Task: estimate the r2SCAN+rVV10 result for Nb2SiTe4 (P-1).
Answer: formation energy -0.57 eV atom⁻¹